- L12 Au3Cu, mercury atom occupying a gold lattice site, Hg doping level: 16.7%: DFT (LDA) N(E) within ~0.4 eV of E_F 0.285 states/eV per atom
- 2H-NbSe2 in P63/mmc, platinum atom occupying a niobium lattice site, 1 out of 8: DFT (LDA) (remark: doubtful: the average over energy may be far from the value at the Fermi level itself, and can even change the other way) N(E) within ~0.4 eV of E_F 0.532 states/eV per atom
- TaRhSi in Pnma, vanadium atom occupying a tantalum lattice site, 1 out of 8: r2SCAN+SOC (remark: doubtful: the average over energy may be far from the value at the Fermi level itself, and can even change the other way) N(E) within ~0.4 eV of E_F 0.349 states/eV per atom
- AgInSe2 in R-3m, tungsten atom occupying an indium lattice site, 1 out of 7: DFT-PBEsol N(E) within ~0.4 eV of E_F 0.343 states/eV per atom
- Nb3AlC2N2 in P3m1, neutral nitrogen-on-carbon antisite defect (site 1 of 2), 32 atoms/cell: rev-vdW-DF2 N(E) within ~0.4 eV of E_F 0.440 states/eV per atom
- Co2Ni3Cu2 in I4mm, neutral copper vacancy (next to 8 Cu and 4 Ni), 35 atoms/cell: DFT (r2SCAN) N(E) within ~0.4 eV of E_F 0.815 states/eV per atom, spin polarization near E_F -64.05 %, net μ_spin per cell 28.38 Bohr magnetons, largest local spin magnetic moment μ_spin 1.982 Bohr magnetons
- NbRu2Al in Fm-3m: r2SCAN+rVV10 N(E) within ~0.4 eV of E_F 0.072 states/eV per atom
- 4H-Ag in P63/mmc: vdW-DF3-opt1 N(E) within ~0.4 eV of E_F 0.270 states/eV per atom
- Sc5Sn3 in P63/mcm: DFT (LDA) N(E) within ~0.4 eV of E_F 0.804 states/eV per atom
- HfPd2In in P4/mmm, (001) biaxial strain ε_∥ = +1.6%, ordered-cell indexing: DFT-PBEsol N(E) within ~0.4 eV of E_F 0.535 states/eV per atom
- Nb3Co in Pm-3n: WC N(E) within ~0.4 eV of E_F 1.043 states/eV per atom
- Cu2C3S3 in P-1: DFT-PBEsol N(E) within ~0.4 eV of E_F 0.215 states/eV per atom, Voigt–Reuss–Hill shear modulus 24.05 GPa, modulus of elasticity (Hill average) 63.71 GPa, Poisson's ratio (Hill) 0.325
- Ti3Sn6S6P2Se10 in Cm, middle pair: rVV10 N(E) within ~0.4 eV of E_F 0.447 states/eV per atom, pair interaction energy (negative = attractive) -0.172 eV
- Pt2S2SeTe in P2/m, neutral sulfur-on-tellurium antisite defect, 24 atoms/cell: HSE03 N(E) within ~0.4 eV of E_F 0.064 states/eV per atom
- TaNbW2S8 in P3m1, neutral lithium at an interstitial site, 36 atoms/cell: optPBE-vdW N(E) within ~0.4 eV of E_F 0.464 states/eV per atom
- Ti3GeN in Cmcm, neutral titanium vacancy (14-fold site), 30 atoms/cell: DFT-PBEsol N(E) within ~0.4 eV of E_F 0.561 states/eV per atom